Calculated properties

## tetragonal LiBGeO4 (No. 82), magnesium atom occupying a lithium lattice site (Mg_Li), -1.2% (001) epitaxial strain, dopant fraction 1/8
PET-OMAD-S (machine-learned potential) results
ΔE_sub: -0.28 eV

## cubic WOs2Al (No. 225), silicon atom occupying an aluminum lattice site (Si_Al), 1 out of 8
PET-MAD-S 1.6 (machine-learned potential) results
ΔE_sub: 1.24 eV

## trigonal Sn3S2Se4 (No. 164), iodine atom occupying a selenium lattice site (I_Se) (site 1 of 2), 1 out of 16
rev-vdW-DF2 results
ΔE_sub: -0.33 eV

## cubic YPtBi (No. 216), cobalt atom occupying a platinum lattice site (Co_Pt), 1 out of 8
PBE results
remark: doubtful: it includes the strain energy of another functional's geometry
ΔE_sub: 1.86 eV

## trigonal CdHg5S5Se (No. 156), nitrogen atom occupying a sulfur lattice site (N_S) (site 3 of 5), 1 out of 15
PET-OMat-S (machine-learned potential) results
ΔE_sub: 3.32 eV

## hexagonal ZrWAlC (No. 187), tantalum atom occupying a zirconium lattice site (Ta_Zr), 1 out of 8
r²SCAN results
ΔE_sub: 0.26 eV

## cubic Ba (No. 229), lanthanum substitutional (La_Ba), 1 out of 32
PBEsol results
ΔE_sub: 0.69 eV

## tetragonal ordered W0.6Mo0.4 (No. 139), tantalum atom occupying a molybdenum lattice site (Ta_Mo), 1 out of 10
PBEsol results
remark: doubtful
ΔE_sub: -0.55 eV

## rhombohedral ordered Ga1.5Al0.5O3 (No. 146), indium atom occupying an aluminum lattice site (In_Al), 1 out of 4
r²SCAN results
remark: doubtful: it includes the strain energy of another functional's geometry
ΔE_sub: 4.52 eV

## trigonal Cd2HgS2Te (No. 156), chlorine atom occupying a sulfur lattice site (Cl_S) (next to 3 Cd and 1 Hg), 1 out of 8
LAK results
remark: doubtful: it includes the strain energy of another functional's geometry
ΔE_sub: 0.02 eV

## trigonal ordered In0.5Ga0.5S0.25Se0.75 (No. 156), cadmium atom occupying a gallium lattice site (Cd_Ga) (site 2 of 2), 1 out of 8
PBE+D3(BJ) results
ΔE_sub: 0.84 eV

## SnCSi6 (R3m), Sb substituting for Sn, 1 in 4
PET-OMAD-S (machine-learned potential) results
ΔE_sub: 0.32 eV

## rhombohedral AuInTe2 (No. 160), antimony atom occupying a tellurium lattice site (Sb_Te) (next to 3 Au and 1 In), 1 out of 14
PBEsol results
ΔE_sub: 0.22 eV

## monoclinic GeSi2N4 (No. 6), boron atom occupying a germanium lattice site (B_Ge) (site 1 of 2), 1 out of 4
LDA results
remark: doubtful: it includes the strain energy of another functional's geometry
ΔE_sub: 0.26 eV

## tetragonal NiCo2S4 (No. 141), magnesium atom occupying a cobalt lattice site (Mg_Co), 1 out of 8
PET-OMat-S (machine-learned potential) results
ΔE_sub: -0.11 eV

## orthorhombic HfPN3 (No. 38), germanium atom occupying a phosphorus lattice site (Ge_P), 1 out of 6
r²SCAN results
ΔE_sub: 2.13 eV